When Sc<sub>2</sub>Hf<sub>2</sub>N<sub>3</sub> in C2/m is calculated with r²SCAN, the magnitude of e²qQ/h at the Hf site is 803 MHz and the frequency of the uppermost Hf NQR line is 172 MHz.